Bi3ZrIr4O14 in R-3m by DFT-PBEsol → calculated bandgap energy 0.00 eV
YSbO4 in P2/c by DFT (r2SCAN) → G 70.8 GPa, E 178 GPa
WMoSi4 in P4/mmm by DFT (r2SCAN) → G 202.5 GPa, E 468 GPa
ThCuAsSe in P3m1 by hybrid DFT (HSE06) → calculated minimum vertical gap between the valence and conduction bands 2.17 eV, calculated fundamental gap including spin–orbit effects 1.51 eV
CaZnHf2N4 in P63mc by DFT (r2SCAN) → magnetic moment 0.00 Bohr magnetons per atom
Fe5Ni5Si6 in Amm2, double counting: fixed, bands: r2scan, kelvin: 300 by r2SCAN+DMFT at 300 K with a fixed double counting → share of the density of states projected onto magnetic ions at the poorer gap edge in dynamical mean-field theory (0 if there is no gap or a wide band sets it) 0.00 %
CrRuTe3 in Pmn21 by r2SCAN+rVV10 → average volume per atom 23.1 Å^3/atom
Ti2W2C3 in R-3m, (01-15) surface by DFT (r2SCAN) → vacuum work function 3.96 eV
ScSbF6 in Pna21 by r2SCAN+rVV10 → density ρ 3.88 g/cc, E_compound − E_competing phases 14 meV per atom, E_coh 4.92 eV/atom
Hf2Cr in P4/nmm by r2SCAN+rVV10 → calculated bandgap energy 0.00 eV
BiMnO2F in Cc by hybrid DFT (HSE06) → calculated minimum vertical gap between the valence and conduction bands 3.10 eV
MgAl2Se4 spinel by AFQMC on cohesion (against r2SCAN+rVV10) → auxiliary-field quantum Monte Carlo correction to the cohesive energy -0.07 eV/atom